{"compound": "ordered PbSe₀.₅Te₀.₅", "space_group": "I4₁/amd, No. 141", "system": "(100) slab, 6.3 Å film", "method": "HISS+SOC", "VBM depth below vacuum [eV]": 4.88}
{"compound": "rhodium (Rh)", "space_group": "Fm-3m, No. 225", "system": "substitutional ruthenium impurity, 1 in 27", "method": "PBEsol", "substitution energy [eV]": -0.06}
{"compound": "Sc₂Fe₂CSn₂", "space_group": "C2/m, No. 12", "method": "r2SCAN", "net magnetic moment μ [μB per atom]": 0.77}
{"compound": "GaAgPtMg", "space_group": "F-43m, No. 216", "system": "(110) slab, 4.5 Å film", "method": "HISS", "calculated E_gap [eV]": 0.00}
{"compound": "Zr₃O", "space_group": "P6₃22, No. 182", "system": "nickel at the zirconium position, 1 in 18", "method": "r2SCAN", "DOS within ~0.4 eV of E_F [states/eV per atom]": 0.649}
{"compound": "Ru3Ag2Cu2", "space_group": "P-1", "method": "r2SCAN", "DOS within ~0.4 eV of E_F [states/eV per atom]": 0.876}
{"compound": "MnInI₃", "system": "(110) slab, about 8 Å thick (on the ordered crystal's own axes), with Br for the outermost I", "method": "TASK", "largest local magnetic moment (spin contribution) [Bohr magnetons]": 4.527}
{"compound": "InNb₃", "space_group": "Pm-3n, No. 223", "system": "gold at the niobium position, 1 in 24", "method": "MACE-MPA-0 (machine-learned potential)", "substitution energy [eV]": 0.12}
{"compound": "NiFeB₂", "space_group": "P2₁/m, No. 11", "system": "(010) slab, 9.0 Å film", "method": "PBEsol", "surface formation energy [J/m^2]": 3.26}
{"compound": "LaZnAs2", "system": "(100) film, about 8 Å thick (on the ordered crystal's own axes), with Mg for the outermost Zn", "method": "r2SCAN", "calculated E_gap [eV]": 0.00}
{"compound": "TiNb2Ge6", "space_group": "C222", "system": "(001) surface, 13.5 Å film", "method": "r2SCAN", "DOS within ~0.2 eV of E_F [states/eV per atom]": 0.659}
{"compound": "GaMnGe", "space_group": "P4/nmm, No. 129", "method": "PBEsol+DMFT", "max. long-lived d moment (PM state) [Bohr magnetons]": 1.816, "largest instantaneous d-shell moment m_inst [Bohr magnetons]": 2.515}